- body-centered tetragonal Ga(101) slab, 9.5 Å slab: HSE06 (remark: doubtful: it includes the strain energy of another functional's geometry) surface energy γ 0.48 J/m^2; vs experimental value: Ga (Cmce): mean surface energy 0.77 J/m² (293 K)
- tetragonal MoPt(101) slab (space group P4/mmm, No. 123), 9.0 Å slab: PBEsol surface energy γ 2.42 J/m^2
- triclinic AuAsTe(001) slab (space group P$\bar{1}$, No. 2), 12.1 Å slab: HSE06 (remark: doubtful: it includes the strain energy of another functional's geometry) surface energy γ 0.17 J/m^2
- trigonal RbLiRuF$_{6}$(11$\bar{2}$0) slab (space group P312, No. 149), 10.6 Å slab: r2SCAN surface energy γ 0.74 J/m^2
- cubic Ti$_{2}$MoCu(110) slab (space group Fm$\bar{3}$m, No. 225), 6.5 Å slab: PBEsol surface energy γ 2.31 J/m^2
- zircon-type EuCrO$_{4}$(110) slab, 5.2 Å slab: MACE-MPA-0 (machine-learned potential) surface energy γ 0.61 J/m^2
- AgCu9 (space group P4/mmm), (101) surface, 7.7 Å film: EAM (force field) surface energy γ 1.36 J/m^2
- cubic NaPbIrH$_{6}$(110) slab (space group F$\bar{4}$3m, No. 216), 10.4 Å slab: PBEsol surface energy γ 0.25 J/m^2
- rhombohedral SrPd$_{2}$In(10$\bar{1}$0) slab (space group R$\bar{3}$m, No. 166), 8.0 Å slab: HSE12s+SOC (remark: doubtful: it includes the strain energy of another functional's geometry) surface energy γ 0.91 J/m^2
- monoclinic Au$_{3}$Sn$_{4}$(100) slab (space group C2/m, No. 12), 11.3 Å slab: WC (remark: doubtful: it includes the strain energy of another functional's geometry) surface energy γ 0.90 J/m^2
- monoclinic Co$_{2}$Cu$_{5}$(100) slab (space group C2/m, No. 12), 12.3 Å slab: EAM (force field) surface energy γ 1.81 J/m^2
- PtPS (space group P213), (001) surface, 8.7 Å film: MS-B86bl (remark: doubtful: it includes the strain energy of another functional's geometry) surface energy γ 0.17 J/m^2
- tetragonal NpAsTe(100) slab (space group P4/nmm, No. 129), 8.1 Å slab: r2SCAN (remark: doubtful: the cell isn't fully relaxed) surface energy γ 0.66 J/m^2
- rhombohedral LaPd$_{2}$Ga(11$\bar{2}$0) slab (space group R$\bar{3}$m, No. 166), 13.1 Å slab: r2SCAN+SOC (remark: doubtful: it includes the strain energy of another functional's geometry) surface energy γ 1.18 J/m^2
- tetragonal Co$_{4}$AgAl$_{5}$(110) slab (space group P4/mmm, No. 123), 8.0 Å slab: PBEsol surface energy γ 2.09 J/m^2
- Ru5Rh (space group R32), (10-10) surface, 6.7 Å film: r2SCAN+D3(BJ) (remark: doubtful: it includes the strain energy of another functional's geometry) surface energy γ 3.94 J/m^2
- orthorhombic Hf$_{2}$Zn$_{3}$(001) slab (space group Cmcm, No. 63), 4.2 Å slab: r2SCAN surface energy γ 1.70 J/m^2
- cubic SiN$_{2}$(001) slab (space group Pa$\bar{3}$, No. 205), 6.7 Å slab: PET-OMat-S (machine-learned potential) surface energy γ 2.07 J/m^2
- SrTiSb2 (space group R-3m), (11-20) surface, 8.2 Å film: WC (remark: doubtful: it includes the strain energy of another functional's geometry) surface energy γ 0.79 J/m^2
- rhombohedral MgSc$_{2}$Pd$_{4}$Sn(11$\bar{2}$0) slab (space group R$\bar{3}$m, No. 166), 11.4 Å slab: HSE06 (remark: doubtful: it includes the strain energy of another functional's geometry) surface energy γ 1.24 J/m^2
- lithium aluminum diselenide (space group Pna2<sub>1</sub>, no. 33), (010)-oriented surface, 4.1 Å thick: PET-OMAD-S+D3(BJ) (machine-learned potential) surface energy γ 0.44 J/m^2
- monoclinic LiSnBr$_{3}$(010) slab (space group P2$_{1}$/m, No. 11), 8.6 Å slab: optB88-vdW (remark: doubtful: it includes the strain energy of another functional's geometry) surface energy γ 0.23 J/m^2
- CdZn4SeTe4 (space group R3m), (11-20) surface, 4.3 Å film: PET-OMat-S+D3(BJ) (machine-learned potential) surface energy γ 0.35 J/m^2
- Sc3Sb2S (space group P-3m1), (11-20) surface, 5.9 Å film: PET-OMAD-S (machine-learned potential) surface energy γ 1.11 J/m^2
- tetragonal Ti$_{2}$VC$_{3}$(100) slab (space group I4/mmm, No. 139), 9.0 Å slab: r2SCAN surface energy γ 3.56 J/m^2
- CaIr4Si2 (space group P42/mnm), (001) surface, 7.6 Å film: r2SCAN surface energy γ 2.27 J/m^2
- hexagonal CaAuSb(11$\bar{2}$0) slab (space group P6$_{3}$mc, No. 186), 4.6 Å slab: r2SCAN (remark: doubtful) surface energy γ 0.75 J/m^2
- cubic Ba$_{2}$MgH$_{6}$(111) slab (space group Fm$\bar{3}$m, No. 225), 9.2 Å slab: HSE06 surface energy γ 0.27 J/m^2
- monoclinic Ta$_{2}$SnO$_{6}$(110) slab (space group C2/m, No. 12), 10.6 Å slab: r2SCAN+rVV10 (remark: doubtful: it includes the strain energy of another functional's geometry) surface energy γ 0.75 J/m^2
- SrScSb (space group P4/nmm), (100) surface, 6.8 Å film: r2SCAN surface energy γ 0.81 J/m^2
- rhombohedral Mo$_{6}$Ni$_{7}$(10$\bar{1}$1) slab (space group R$\bar{3}$m, No. 166), 8.0 Å slab: r2SCAN surface energy γ 2.93 J/m^2
- Ag2V3S6Te (space group P-62m), (10-10) surface, 4.7 Å film: PBEsol surface energy γ 1.15 J/m^2